Calculations on Tl2Cd3PoTe3 [P-3m1] with r2SCAN+rVV10 yield a G-modulus of 11 GPa and a Young's modulus of 30 GPa.

Calculations on BaCd(SO4)2 [C2/c] with DFT-HSE06 yield a ΔEf of -1.89 eV atom⁻¹.

Calculations on PtGa2MoO6 [Cmmm] with DFT-HSE06 yield a calculated smallest direct gap of 0.84 eV and a density of 8.33 g cm⁻³.

With DFT-PBE, we obtain for nickel monosulfide [P4_2/m] a density of 5.13 g cm⁻³, a cohesive energy of the solid of 4.24 eV atom⁻¹ and an electronic DOS g(EF) of 0.15 per eV per atom. When NiS (millerite, R3m) is measured, the cohesive energy is 4.12 eV per atom. When NiS (phase not stated) is measured, the density is 5500 kg/m³, or 5.5 g/cm³.